Simulation summary

Pt4TeS3Se4 in P3m1
functional: DFT-PBEsol
volume: 20 Å³/atom

wurtzite lithium chloride
functional: GW (G0W0@PBE)
calculated band gap: 8.8 eV
measured: LiCl (rock salt, Fm-3m): band gap 9.4 eV (mostly low-temperature values)

Co1 Nb1 Ni1 Y1 in Amm2, under 6 GPa pressure
functional: DFT-PBEsol
volume: 15 Å³/atom

Sn4SSe3 in P4/mmm
functional: DFT-PBE
lowest optical phonon at the zone centre (negative if imaginary): -70.70 cm⁻¹

Cu3 In1 O2 in R-3m
functional: PBE+D3(BJ)
volume: 16 Å³/atom

Hf3SiO8 in C2/m
functional: MACE-MPA-0 (machine-learned potential)
volume: 11 Å³/atom

antifluorite potassium selenide in Fm-3m
functional: GW (G0W0@PBE)
calculated smallest direct gap: 4.117 eV

Co4HfZrSi4 in C2/m
functional: DFT-r2SCAN
density of states within about 0.2 eV of the Fermi level: 0.466 states/eV per atom

As2 Ni1 O6 in P-31m
functional: DFT (LDA)
volume: 9 Å³/atom

Al1 In1 N2 in P3m1
functional: GW (G0W0@PBE)
calculated smallest direct gap: 1.710 eV
measured: Al0.5In0.5N (alloy, wurtzite, P63mc): optical gap 2.56 eV (film, sputtered on sapphire, degenerate n-type 10^20-10^21 cm-3, Burstein-Moss shifted)

La2 Mg1 O4 in I4/mmm, biaxial ε_∥ = +0.8%, (001) plane
functional: LAK
volume: 14 Å³/atom

Cs1 Lu1 O6 Sn2 in I-42m
functional: DFT-PBE
calculated band gap: 0.3 eV